At the HISS level, a Si vacancy near the interface of nitrided SiO2 on Si0.75Ge0.25(110) strained to Si (Si0.75Ge0.25 side of interface 1, d = 8.5 Å, NN = 3 Ge + 1 Si) (remark: one site in one model; the same calculation in HSE06 missed its lab check) shows an ε(+1/0) − E_VBM, Si0.75Ge0.25 of 0.15 eV, an ε(0/-1) − E_VBM, Si0.75Ge0.25 of 0.71 eV and an ε(-1/-2) − E_VBM, Si0.75Ge0.25 of 1.14 eV.